Calculated properties

| crystal | symmetry | functional | cell volume per atom [Å^3/atom] |
|---|---|---|---|
| MnTa₂Te₆ | C2/m | r²SCAN+rVV10 | 26.7 |